3C-SiC (F-43m), point defect Pt_Si by DD-RSH-CAM -> r_min(Pt–C), charge state q = -1 2.07 Å, displacement of Pt from the lattice site in charge state -1 0.01 Å